Calculated properties

At the r2SCAN+rVV10 level, a surface O atom (bonded to H and 2 Hf, and to Al of the adsorbate; 0.1 Å above the adsorbate-free surface's top heavy atom) beside the adsorbed product of the step O-H* + AlCl3 → O-AlCl2* + HCl on (001)-oriented monoclinic HfO2 after surface hydroxylation (7.6 × 10¹⁴ OH/cm² in bridging sites) (areal coverage of 0.95 per square nanometer) (remark: the product may have lower forms) shows a bond length O-H of 0.96 Å, a shortest bond length O-Hf of 2.18 Å, a longest bond length O-Hf of 2.32 Å and a bond length O-Al (to the adsorbate) of 1.94 Å.
According to r2SCAN ΔSCF on r2SCAN+rVV10 geometries, a Ga atom (in C2H6Ga; bonded to 2 C, and to 2 O of the surface) of the adsorbed product of the step O-H* + GaMe3 → O-GaMe2* + CH4 on silicon (100) surface (2×1) whose dimers each carry one hydrogen atom and one OH group, with all the groups on the same side of the row (areal coverage of 0.85 per square nanometer) (remark: its lab check passed, but had no case like this; the surface is metastable, as it has a lower form; its calibration, in a metal, may not carry over; the product may have lower forms) has a core-level Ga 2p3/2 binding energy (from the vacuum level of the adsorbate-free surface, calibrated to one measured line) of 1121.86 eV.
At the DFT-r2SCAN level, NiAl (CsCl structure) Σ3 (111)[1-10] STGB containing Ta substituted for Ni (solute coverage 7.04 atoms/nm²) (remark: the solute changed the boundary's structure) shows a shortest Ta-Ni distance of 2.60 Å, a shortest Ta-Al distance of 2.74 Å, a Bader charge of the Ta solute of 0.60 e and an expansion normal to the boundary, relative to the clean one of 0.46 Å.
According to RPBE + transition-state theory with a kT/h prefactor, a Si dangling bond (backed by two Si and one Ge, a model of the Pb1 centre) near the interface of SiO2 on Si0.75Ge0.25(001) strained to Si (1.0 Å into the Si0.75Ge0.25 from interface 1, total charge 0, reaction: Si-H + NH3 → Si-NH2 + H2) (remark: one path at one site in one model; the bonds that change differ from those named; an end point may not be fully relaxed; not checked against measurements) has a log10 of the zero-point-corrected forward rate per second (at 125 °C) of -11.3, a log10 of the zero-point-corrected forward rate per second (at 400 °C) of -1.2, a log10 of the zero-point-corrected reverse rate per second (at 125 °C) of -10.0 and a log10 of the zero-point-corrected reverse rate per second (at 400 °C) of -0.4.